{"compound": "Cr3Pd", "space_group": "Pm-3n", "method": "DFT-PBEsol", "N(E) within ~0.2 eV of E_F [states/eV per atom]": 1.440, "modulus of rigidity (Hill average) [GPa]": 67.08, "E_Hill [GPa]": 185.2, "single-crystal elastic constant C11 [GPa]": 423.9, "single-crystal elastic constant C12 [GPa]": 176.5, "single-crystal elastic constant C44 [GPa]": 43.41}
{"compound": "SrGeF6", "space_group": "R-3m, no. 166", "method": "DFT (r2SCAN)", "V/N [A^3/atom]": 12}